First-principles data

Compound; System; Method; Remark; Result
reaction Ti(N(CH3)2)(NH3)(Cp)* → Ti(NH3)(Cp)* + N(CH3)2* on N/Ti-terminated TiN(100); -; harmonic transition-state theory on rev-vdW-DF2; "this method missed its lab check on barriers; a lower path, on which other bonds change too, may exist"; "log10(k1/s⁻¹), forward step, T = 200 °C -1.5; log10(k1/s⁻¹), forward step, T = 300 °C 1.0; log10(k1/s⁻¹), forward step, T = 400 °C 2.8; log10 of the reverse reaction rate per site in s⁻¹ at unit coverages and 300 °C 7.2"
gaseous Al(nBu)Cl2; name: butyldichloroaluminium; binary-encounter-Bethe (BEB) theory on Hartree-Fock orbitals with an ωB97M-V threshold; not checked against measurements; "k_ion (Maxwellian electrons, kBT = 2 eV) 2.8e-16 m³/s; k_ion (Maxwellian electrons, kBT = 3 eV) 2.8e-15 m³/s; k_ion (Maxwellian electrons, kBT = 5 eV) 2.2e-14 m³/s; k_ion (Maxwellian electrons, kBT = 10 eV) 1.2e-13 m³/s"